amorphous SiO2 with 4.1 OH per nm², reaction Mo(C6H6)2 → Mo(C6H6)* + C6H6, 1.45 nm² cell | r2SCAN+rVV10 (remark: this method missed its lab check on barriers; a lower path may exist; a structure isn't fully relaxed; one patch of a glass that a learned potential made; the products lie above the transition state; the slab has a lower form) | saddle-point energy relative to the isolated reactants 0.62 eV
hydrogenated amorphous silicon carbonitride (SiCN:H) with 21% H (modelled as Si46N32C26H28), reaction Si-N + H2O → Si-OH + H-N of one molecule with one Si-N bond, at one 1.81 Å bond picked as typical, with the attacked Si bonded to 3 N and 1 C, and the leaving N to 3 Si at angles of 113° and 121° to the bond | r2SCAN on r2SCAN+rVV10 geometries (remark: barely checked against measurements; the glass is a bond-switching model; other bonds change too; this glass's gap and easiest reactions may be those of defects; probably about 0.2 eV too low, to judge by coupled cluster on molecules; the highest of 2 saddles) | E_TS (vs. free gas + empty glass) 1.76 eV | E_TS − E(lowest state of the molecule beside the bond) 1.94 eV
non-crystalline Y2Si2O7, reaction Y-O + H2O → Y-OH + H-O of one molecule with one Y-O bond, one representative bond of length 2.37 Å between the attacked Y (bound to 7 O) and the departing O (bound to 1 Si and 2 Y, at 87° and 129° to the bond) | r2SCAN on r2SCAN+rVV10 geometries (remark: barely checked against measurements; a learned potential made the glass; other bonds change too; probably about 0.2 eV too low, to judge by coupled cluster on molecules; the search is unsure in glasses with a metal; the attacked bond doesn't fully break) | E_TS (vs. free gas + empty glass) 1.09 eV
hydrogenated amorphous silicon-carbon alloy (a-SiC:H) with 42 at.% H (model composition Si40C44H60), reaction Si-Si + H2O → Si-OH + H-Si of one molecule with one Si-Si bond, cleaving one typical 2.41 Å bond, attacked Si center with 3 C and 1 Si ligands, leaving Si with 3 C and 1 Si, angles to the bond at the leaving atom 100°, 104° and 118° | r2SCAN on r2SCAN+rVV10 geometries (remark: barely checked against measurements; the glass is a bond-switching model; probably about 0.2 eV too low, to judge by coupled cluster on molecules; the highest of 2 saddles) | E_TS (vs. free gas + empty glass) 2.79 eV | E_TS − E(lowest state of the molecule beside the bond) 2.62 eV